Calculated properties

compound	space group	system	method	directionally averaged κ$_{L}$ at 300 K from the r2SCAN phonon BTE with one element's mass altered [W/m-K]	r2SCAN Boltzmann-transport lattice thermal conductivity κ$_{l}$ along the best-conducting direction at 300 K after mass substitution on one element [W/m-K]	r2SCAN BTE phonon thermal conductivity κ$_{ph}$ in the direction of poorest heat conduction at 300 K, with one element assigned a different mass [W/m-K]	r2SCAN-BTE phonon thermal conductivity anisotropy factor (highest/lowest direction) at 300 K after changing the atomic mass of one element	κ$_{lat}$ (avg., isotopically pure, 300 K, r2SCAN-BTE, mass of one element modified) [W/m-K]	average frequency-normalised phonon broadening at 300 K from Boltzmann transport in r2SCAN with a modified mass for one element [%]
Sr3GeN3	R-3	temperature: 300, mass of: N, mass: 30.6	Boltzmann equation in r2SCAN, with N's mass set to 30.6	3.73	3.85	3.51	1.10	3.75	1.85